Computed values

GFN1-xTB (tight binding) run on hexagonal Mo1 Se4 W1 (space group P-6m2) (remark: doubtful: it relaxed to a cell whose proportions differ from the given one's by over 8%) finished: average volume per atom = 19.3 Å³/atom
MACE-MPA-0+D3(BJ) (machine-learned potential) run on tetragonal Al1 In2 N3 (space group I-4m2) finished: average volume per atom = 13.6 Å³/atom
PBE+SOC run on tetragonal Ge1 S4 Sb2 (space group I-4m2) (remark: doubtful: it includes the strain energy of another functional's geometry) finished: formation enthalpy = -0.14 eV/atom
rev-vdW-DF2 run on monoclinic S2 Se2 Te2 Ti3 (space group C2/m) finished: formation enthalpy = -1.11 eV/atom
DFT-LDA run on trigonal Al1 Co2 Pb2 (space group P-3m1), biaxially strained by +2% in the (0001) plane finished: average volume per atom = 18.3 Å³/atom
DFT-LDA run on Mn6IrPt (space group P-6m2), +1% biaxial strain in the (0001) plane (remark: doubtful: it includes the strain energy of another functional's geometry) finished: strain energy E_s = 19.29 meV/atom
rev-vdW-DF2 run on trigonal Ge2 O5 Sc2 (space group P-3m1) (remark: doubtful) finished: harmonic mean of the directional hole effective masses = 1.857 m0
HSE06 hybrid DFT run on tetragonal PbTiO3 (space group P4mm) finished: calculated energy gap = 3.22 eV
r2SCAN+rVV10 run on hexagonal zinc monoselenide (space group P63/mmc) (remark: doubtful) finished: N(E) within ~0.2 eV of E_F = 0.035 states/eV per atom
DFT (PBE) run on T′-neodymium copper oxide, +3.6% shear, axes [100] and [001] finished: magnetic moment per atom = 0.81 Bohr magnetons per atom
DFT (PBEsol) run on ZrMoN2 (space group P-6m2), -0.75% biaxial strain in the (0001) plane finished: average volume per atom = 10.7 Å³/atom
DFT (PBE) run on Br5 Cr2 I1, 2D sheet, biaxially strained in plane by -2% finished: maximum local spin moment = 2.883 μ_B
r2SCAN+D3(BJ) run on HfPtS4 (space group P2/m) finished: average volume per atom = 20.6 Å³/atom
PET-OMat-S (machine-learned potential) run on hexagonal Fe3 Ga1 Sc2 (space group P63/mmc) finished: average volume per atom = 14.8 Å³/atom
PET-OMat-S (machine-learned potential) run on trigonal Ga1 In2 P3 (space group P3m1) finished: second-order elastic constant C44 = 31.24 GPa, Poisson's ratio (Voigt–Reuss–Hill average) = 0.267, Vickers hardness H_V from an empirical formula = 5.195 GPa, longitudinal wave velocity of the polycrystalline aggregate = 4.948 km/s, aggregate shear-wave velocity V_S = 2.791 km/s, elastic-constant Debye temperature T_D = 317.9 K
DFT (PBEsol) run on tetragonal O6 Pb1 Sr2 Ti1 (space group P4/mmm) finished: second-order elastic constant C33 = 287.4 GPa, second-order elastic constant C44 = 69.07 GPa, Poisson's ratio (Voigt–Reuss–Hill average) = 0.268, longitudinal wave velocity of the polycrystalline aggregate = 6.332 km/s, aggregate shear-wave velocity V_S = 3.563 km/s, elastic-constant Debye temperature T_D = 496.3 K
DFT (PBE) run on tetragonal Ba2 O6 Sn1 Ti1 (space group P4/mmm) (remark: doubtful) finished: electron effective mass m* = 0.41 m0
revPBE run on InAuSb2 (space group P3m1) (remark: without LO-TO splitting) finished: highest Γ-point phonon frequency = 154 cm^-1
r2SCAN meta-GGA run on monoclinic Al1 N4 Sc3 (space group C2/m), biaxially strained by -0.8% in the (001) plane finished: strain energy E_s = 2.062 meV/atom, average in-plane stress (tensile positive) = -3.955 GPa
r2SCAN meta-GGA run on CsAgCrO3 (space group C2/c) finished: maximum local spin moment = 1.990 μ_B
HSE06@PBE run on trigonal Mg2 O3 Zn1 (space group P-3m1), biaxially strained by +1% in the (11-20) plane finished: calculated energy gap = 4.80 eV
GW (G₀W₀@PBE) run on trigonal Al1 Ga1 In1 P3 (space group P3m1), biaxially strained by -2% in the (0001) plane finished: calculated energy gap = 1.67 eV
DFT (PBEsol) run on monoclinic Co1 Ge1 Ni1 Si1 (space group P21/m), biaxially strained by +1% in the (010) plane finished: calculated energy gap = 0.00 eV
WC+SOC run on body-centered tetragonal indium metal finished: N(E) within ~0.2 eV of E_F = 0.429 states/eV per atom, mean magnitude of the group velocity on the Fermi surface = 15.37 10⁵ m/s